Computed values

formula, space group, method, result
CoRbF4, "P4/mbm, No. 127", HSE06, calculated direct band gap 4.23 eV; calculated density 3.96 g/cm3
CrLiTe2, "Pnnm, No. 58", r2SCAN, enthalpy of formation -0.66 eV per atom
Li2LaBO4, I-42m, HSE06, calculated direct band gap 6.15 eV
TaTl2NaS4, "Ama2, No. 40", PBE, enthalpy of formation -0.84 eV per atom
NaP2ON3, "P1, No. 1", HSE06, mean atomic volume 11.8 A^3/atom
VCrI3Cl, "C2/c, No. 15", r²SCAN+U+rVV10, mean atomic volume 30.6 A^3/atom
Cs3Ca2Br4Cl3, I4/mmm, HSE06, calculated direct band gap 6.04 eV
CaBeF4, I41/amd, DD-r²SCANH, "DD-r²SCANH direct–fundamental gap difference E_g,dir − E_g 0.00 eV"